DFT results

With r²SCAN, we obtain for the point defect Ag_Hf in monoclinic HfO2 in No. 14 (charge state -3) (remark: such values missed their lab check, which had only other elements; the frozen core may make Hf's shifts 10 to 20% too large) an initial-state shift in Hf 4f core-electron binding energy (ΔCEBE) from its perfect-crystal value, for a single atom 3.9 Å from the defect center of -0.85 eV. Calculations on the point defect Ga_Hf in ordered Hf0.5Zr0.5O2 in No. 7 (defect with net charge -1 in the polar orthorhombic polymorph, (001) planes occupied alternately by hafnium and zirconium) with r²SCAN (remark: such values missed their lab check, which had only other elements; the frozen core may make Hf's shifts 10 to 20% too large) yield an initial-state shift in Hf 4f core-electron binding energy (ΔCEBE) from its perfect-crystal value, for a single atom 3.5 Å from the defect center of -0.14 eV and an initial-state shift in Hf 4f core-electron binding energy (ΔCEBE) from its perfect-crystal value, for a single atom 3.7 Å from the defect center of -0.36 eV.